Simulation summary

According to MACE-MPA-0 (machine-learned potential), magnesium zinc telluride (MgZn₂Te₃) [Cm, monoclinic] has a ΔE vs. Cc order of 2.907 meV/atom.

According to DFT-r2SCAN, Sn2NbPbO6 [P4mm] has a DOS within ~0.2 eV of E_F of 0.147 states/eV per atom.

At the DFT-r2SCAN level, GdLa₂O₄Cl [P4/mmm, tetragonal] shows a maximum spin magnetic moment on a single atom of 6.747 μB.

At the HSE06+D3(BJ) level, alpha-As2Te3 [C2/m] shows a calculated direct gap E_g,dir of 0.866 eV. In experiments on As2Te3 (C2/m), the band gap is 1.0 eV (monoclinic, 0 K).

At the TPSS level, HfZrAl [P63/mmc] shows a formation energy from the elements of -0.3 eV per atom.

According to DFT-PBEsol, strontium lithium silicide (Sr₃Li₄Si₂) [C2/m, monoclinic] has a V/N of 25 A^3/atom.

According to rev-vdW-DF2, SrAg₂SeTe [P3m1, trigonal] (biaxial ε_∥ = +1.5%, (10-10) plane) has a ΔE vs. the undeformed cell of 2.592 meV/atom and an avg. in-plane stress (+ = tension) of 0.997 GPa.

At the DFT-PBEsol level, BaMg2Ni3 [P4/mmm] shows a calculated E_g of 0.0 eV.

According to DFT-HSE06, K2AcBiSe4 [P2/m] (remark: doubtful) has an effective mass of electrons of 0.30 m_0.

At the optB88-vdW level, intermetallic Ru₂CuAl₃ [P4/mmm, tetragonal] shows a V/N of 14 A^3/atom.

At the DFT-r2SCAN level, Mg3Nb2O8 [C2/m] (-1% uniaxial strain along [100]) shows a median of the optical transition energies of 8.731 eV, a ΔE vs. the undeformed cell of 0.610 meV/atom and an axial stress under uniaxial loading (tensile positive) of -1.539 GPa.

According to DFT (LDA), copper gallium telluride (CuGa₂Te₄) [P-42m, tetragonal] (remark: doubtful: it includes the strain energy of another functional's geometry) has a formation energy from the elements of -0.1 eV per atom.